Calculated properties

Calculations on In3GaAl2Sb5P (Cm) with LAK yield a directionally averaged hole effective mass (harmonic mean) of 0.105 mₑ and a median photon energy hν for optical transitions of 3.422 eV.
Calculations on Sr6SSe3Te2 (C2/m) (on the lattice of Ba6SSe3Te2) with DFT-HSE06 yield a theoretical minimum vertical band gap of 2.901 eV.
With SevenNet-l3i5 (machine-learned potential), we obtain for TiV5C4 (No. 83) (remark: without LO-TO splitting) a top zone-centre optical mode of 614 cm-1.
When unstrained MgSiO3 (enstatite, Pbca) is measured, the band gap is 8.8 eV (300 K, normal-incidence specular reflectance). Calculations on magnesium metasilicate post-perovskite ((001) biaxial strain, ε = -3%) with DFT-HSE06 yield a theoretical minimum vertical band gap of 7.699 eV, a median photon energy hν for optical transitions of 16.35 eV, a strain energy per atom of 27.35 meV atom⁻¹ and a direction-averaged in-plane stress σ_ip (positive for tension) of -18.70 GPa.
Calculations on Ti4FeAu3 (No. 123) ((110) biaxial strain, ε = +1.5%) with SevenNet-0 (machine-learned potential) yield a cell volume per atom of 16 A^3/atom.
With DFT-PBEsol, we obtain for Cd4SnSe5 (No. 166) a formation energy of -0.5 eV atom⁻¹.
With DFT-HSE06, we obtain for BaSr2CaMg4Co4Ge8 (I4/mmm) an electronic density of states near the Fermi level (within about 0.4 eV) of 0.396 states/eV per atom.
With PET-OMat-S (machine-learned potential), we obtain for NbRuCo2 (No. 38) a lowest zone-center optical phonon frequency (negative if imaginary) of 91.96 cm-1.
Calculations on AlGaS2Te (No. 25) (strained +1.5% in shear between [100] and [001]) with DFT-PBEsol yield a strain energy per atom of 0.370 meV atom⁻¹ and a stress in shear of 0.317 GPa.
With DFT-r2SCAN, we obtain for FeIr2Zn (R-3m) (spins tetrahedral) (remark: doubtful) an electronic density of states near the Fermi level (within about 0.4 eV) of 0.615 states/eV per atom and a relative energy ΔE (FM start = 0) of 100.9 meV per Fe atom.
With r2SCAN+rVV10, we obtain for TiPtS4 (No. 164) (constrained to the SnPtS4 lattice) a theoretical minimum vertical band gap of 0.583 eV.
In experiments on GaP0.6As0.4 (alloy, F-43m), the smallest direct gap is 2.16 eV (polycrystal, 1e+17 carriers per cm³, 300 K, electroreflectance). With MN15-L, we obtain for Ga5P3As2 (C2) a theoretical minimum vertical band gap of 2.324 eV.
With rev-vdW-DF2, we obtain for CP2OSe2 (P212121) a lowest zone-center optical phonon frequency (negative if imaginary) of 20.95 cm-1.
With DFT-PBEsol, we obtain for lead zirconate (No. 38) (uniaxial [001] strain of -0.75%) a theoretical minimum vertical band gap of 2.813 eV.
Calculations on CoPtAl2 (No. 4) (uniaxial [100] strain of +1.5%) with mBEEF yield a net magnetization of 0.3 μB/atom.
With r2SCAN+D3(BJ), we obtain for W3MoS8 (Imm2) (-2% biaxial strain in the (010) plane) a cell volume per atom of 17 A^3/atom.